mBEEF predicts that Zn2HfO4 (Pbam) has a calculated largest spacing between adjacent energy levels near the Fermi level of 3.404 eV and a calculated energy of the lowest unoccupied state relative to the highest occupied state of 3.404 eV.

SCAN+rVV10 predicts that BaMnPtO6 (P312) has a calculated largest spacing between adjacent energy levels near the Fermi level of 0.200 eV and a calculated energy of the lowest unoccupied state relative to the highest occupied state of 0.200 eV.

r2SCAN+D3(BJ)-ATM+SOC predicts that a neutral missing Sc atom in ScHfMo4 (F-43m) (24-atom supercell) has a N(E) within ~0.4 eV of E_F of 0.916 states/eV per atom.

vdW-DF3-opt1 gives YAgS2 (P3m1) a calculated smallest valence-to-conduction band gap at the same k-point of 2.058 eV.

r2SCAN meta-GGA gives Al4HfZr2C6 (R-3m) a cell parameter a of 3.331 Å, a c of 49.04 Å, a density ρ of 5.717 g/cm³, a mean nearest-neighbor separation of 2.125 Å and a minimum interatomic distance of 1.937 Å.

GGA-PBEsol predicts that the (110) facet of ordered Ta0.8Nb0.2Mo (P4/mmm) (d_slab = 9.0 Å) has an E_vac − E_F of 4.6 eV.

mTASK gives a 2D sheet of WSTe (Pm) (thickness of 2 layers) a m_e* of 0.40 m_0.

r2SCAN+rVV10 predicts that the (100) facet of CdSnWO6 (P42nm) (d_slab = 4.8 Å) has a surface energy γ of 1.1 J/m^2.

r2SCAN meta-GGA gives an Ir dopant on a Ti site in MoSi2-type Ti2Pd (1-in-18 replacement) a ΔE_sub of -0.3 eV.

DFT-LDA gives the (010) facet of Nb2Ni2GeSi (Pmc21) (d_slab = 14.2 Å) a N(E) within ~0.2 eV of E_F of 0.779 states/eV per atom.

r2SCAN meta-GGA predicts that a Cd dopant on an Au site in Rh3AuZn4 (Pmmm) (1-in-4 replacement) has a ΔE_sub of 0.5 eV.

GGA-PBEsol gives the (010) facet of YbFeGe (C2/m) (d_slab = 4.1 Å) (remark: doubtful) a surface energy γ of 1.5 J/m^2.

HSE06+D3 gives a 2D sheet of Sb2SeTe2 (C2/m) (thickness of 2 layers) a valence band maximum below the vacuum level of 5.1 eV.

HSE06 hybrid DFT predicts that CaHSBr (P63mc) has a calculated E_g of 5.4 eV.

DFT-LDA gives the (100) surface of In5GaAs2Sb4 (C2) (6.7 Å film) a valence band maximum below the vacuum level of 4.9 eV.

r2SCAN meta-GGA gives the (010) facet of Cu2NiO3 (Pmmn) (d_slab = 4.7 Å) (remark: not the ground state; doubtful) an E_vac − E_F of 4.8 eV.

HSE06 hybrid DFT gives the (110) facet of ordered MgZr0.5Ti0.5 (P4mm) (d_slab = 8.4 Å) an E_vac − E_F of 3.4 eV.

r2SCAN+SOC predicts that a Zn dopant on an In site in InGa2AlP4 (Pm) (1-in-4 replacement) has a ΔE_sub of 0.6 eV.

PBEsol+SOC gives alpha-NbPd3 a N(E) within ~0.4 eV of E_F of 0.517 states/eV per atom.

HSE06 hybrid DFT predicts that Fe4Pt4Ni5 (P-1) has a N(E) within ~0.4 eV of E_F of 0.285 states/eV per atom, a spin polarization P close to the Fermi level of -27.74 % and a max. atomic spin moment m_s of 3.523 μ_B.

vdW-DF-cx gives PbCdI4 (C2/m) a calculated largest spacing between adjacent energy levels near the Fermi level of 2.043 eV and a calculated energy of the lowest unoccupied state relative to the highest occupied state of 2.043 eV.

HSE06 hybrid DFT gives a neutral In antisite on the As site (site 1 of 3) in In5AlAs3Sb3 (Pm) (24-atom cell, chemical potentials of the pure elements) (remark: doubtful: it includes the strain energy of another functional's geometry) an E_form of 2.0 eV.

GGA-PBEsol gives CsRb2Ag3P2 (R-3m) a bulk modulus B_0 of 26 GPa.

HSE06 hybrid DFT predicts that W substituting for Sn (site 1 of 2) in SnS2 (R-3m) (1 in 12) (remark: doubtful: it includes the strain energy of another functional's geometry) has a ΔE_sub of 0.8 eV.